When the (C<sub>i</sub>–C<sub>i</sub>) defect complex in 4H-SiC (4H polytype, charge +1, spin 1/2, about Cs symmetry, nucleus: C with 1 C at 1.43 Å and 3 Si at 1.83 to 1.86 Å, 2.38 Å from the atom with the most spin) is calculated with HSE, the A(¹³C) principal value (smallest in magnitude) is 0.43 MHz, the middle principal component of the carbon-13 HFC tensor (ordered by magnitude) is -1.93 MHz, the principal ¹³C hyperfine coupling constant of largest magnitude is 29.2 MHz and the core-polarization contribution to the ¹³C isotropic hyperfine coupling constant is -11.4 MHz.